Calculated properties

1. Cu_Ga point defect close to the interface of amorphous Al2O3 on amorphous InGaZnO4, a-InGaZnO4 side, 0.5 Å from interface 2, site with 5 O nearest neighbors: HSE (remark: one site in one model; one charge is only metastable; the glass itself may hold the carrier; includes rebonding) vertical charge transition level above the VBM of amorphous InGaZnO4 (charge -2 → -1) 0.98 eV, lattice relaxation energy following the vertical -2 → -1 transition 2.18 eV, configuration coordinate displacement ΔQ for the -1/-2 transition 13.4 amu^½ Å